First-principles data

Calculations on MnCo3 (R-3m) with PBEsol (remark: doubtful) yield an elastic Debye temperature of 592.4 K.
With r2SCAN, we obtain for S substituting for B (7-fold site) in α-B (R-3m) (8.33% S) a net spin moment of the cell of 1 μB and a largest spin moment on one atom of 0.320 μB.
With HSE06, we obtain for a neutral Al vacancy in Hf2PtAl2 (P4/mbm) (40-atom cell, from the pure elements) (remark: doubtful: it includes the strain energy of another functional's geometry) a formation energy of 2.95 eV.
Calculations on a neutral Ir vacancy (VIr) in rhombohedral IrCoNi2Al4 (R-3m, #166) (32 atoms per supercell, pure elements as reference) with PBEsol yield a formation energy of 1.41 eV.
With LDA+U, we obtain for monoclinic Fe2TiO5 (C2/c, #15) a largest spin moment on one atom of 4.061 μB.
Calculations on a neutral Ga self-interstitial (Ga_i) in triclinic InGa2As3 (P1, #1) (36 atoms per supercell, pure elements as reference) with PBEsol (remark: doubtful) yield a formation energy of 2.06 eV.
Calculations on monoclinic FeCu4Se3S (Cm, #8) with r2SCAN yield a mean distance from S to its 5 nearest neighbours of 2.288 Å and a mean distance from Se to its 5 nearest neighbours of 2.419 Å.
With r2SCAN, we obtain for C-site Se (SeC) in tetragonal YC2 (1/16 substitution) a substitution energy of 1.53 eV.
With r2SCAN+SOC, we obtain for tetragonal TiMo2Al2 (P4/mbm, #127) a density of states within about 0.4 eV of the Fermi level of 0.363 states/eV per atom.
With PBEsol, we obtain for a (0001) slab of hcp Ca (19.2-Å-thick slab) a surface energy of 0.52 J/m2.
Calculations on cubic Ti3Zn3N (Fd-3m, #227) with PBEsol yield a lattice constant a of 11.33 Å.
With MACE-MPA-0 (machine-learned potential), we obtain for a (11-20) slab of rhombohedral RbTlI2 (R3m, #160) (9.8-Å-thick slab) a surface energy of 0.13 J/m2.
Calculations on a (1 0 0) slab of tetragonal Zr2TaGe2 (P4/mbm, #127) (10.4-Å-thick slab) with MS-PBEl yield a density of states within about 0.2 eV of the Fermi level of 0.808 states/eV per atom.
Calculations on a (11-20) slab of rhombohedral InAlO3 (R3c, #161) (5.1-Å-thick slab) with PBEsol yield an electron affinity of 4.80 eV.
Calculations on the (11-20) surface of hcp Au (P63/mmc) (8.6 Å film) with r2SCAN yield a mean distance to the nearest neighbour of 2.773 Å, a distance between the film's outermost nuclei of 6.984 Å and a shortest distance between two atoms of 2.741 Å.
With r2SCAN, we obtain for Sr-site Ba (BaSr) (next to 6 Au and 12 Pd) in orthorhombic Sr2Pd5Au5 (Pmmm, #47) (1/4 substitution) a substitution energy of -0.01 eV.